compound, symmetry, case, method, PM-phase bandgap Eg with the frontier bands treated in DMFT [eV], screened local moment along a single axis in paramagnetic frontier-band DMFT [Bohr magnetons], instantaneous on-site magnetic moment along a single axis from dynamical mean-field theory applied to the frontier bands [Bohr magnetons]
TiAgF6, P-1, kelvin: 600, "PBEsol+DMFT on the frontier bands at 600 K, paramagnetic", 3.0, 1, 1
ZrCuF6, I4/m, kelvin: 600, "PBEsol+DMFT on the frontier bands at 600 K, paramagnetic", 6.2, 1, 1
AgRbF5, P21, kelvin: 600, "PBEsol+DMFT on the frontier bands at 600 K, paramagnetic", 3.8, 1, 1
O3-CrKO2, -, "bands: r2scan, kelvin: 600", "r2SCAN+DMFT on the frontier bands at 600 K, paramagnetic", 5.0, 3, 2.99
Ti2MgO4 spinel, Fd-3m, kelvin: 600, "PBEsol+DMFT on the frontier bands at 600 K, paramagnetic", 1.9, 1, 1